crystal & space group & system & functional & remark & result \\
\hline
cubic Be$_3$ZnTe$_4$ & P$\bar{4}$3m, #215 & Sb-for-Te substitution (Sb$_{\mathrm{Te}}$), 1 in 32 & HSE06 hybrid DFT & doubtful: the cell isn't fully relaxed & computed max. energy gap near E$_F$ 2.314 eV; computed HOMO-LUMO energy gap ΔE$_{HL}$ 0.000 eV \\
orthorhombic Ti$_3$NSe & Cmcm, #63 & - & DFT (PBEsol) & - & average DOS within approximately ±0.2 eV of the Fermi level 0.689 states/eV per atom; Voigt–Reuss–Hill shear modulus 85.51 GPa; Young's modulus (Voigt–Reuss–Hill average) 219.7 GPa; Poisson's ratio (Hill) 0.285; polycrystalline P-wave velocity 6.871 km s⁻¹; transverse elastic wave velocity in the polycrystal 3.770 km s⁻¹ \\
HfMoO4 & Cmmm & neutral Mo vacancy, 24-atom cell & r2SCAN meta-GGA & - & net μ$_{spin}$ per cell 2 μ_B; highest spin moment of any atom 1.204 μ_B \\
LuFe2Si2 & I4/mmm & (100) surface, 5.8 Å film & HSE06 hybrid DFT & - & computed band gap E$_g$ 0.0 eV \\